Calculated properties

| crystal | symmetry | theory | G [GPa] | tensile modulus [GPa] |
|---|---|---|---|---|
| tetragonal Ti2Nb3Co4CuGe5 | I-4m2, #119 | DFT (r2SCAN) | 99 | 251 |
| tetragonal Pd12P2H5 | P4mm, #99 | DFT (r2SCAN) | 46 | 128 |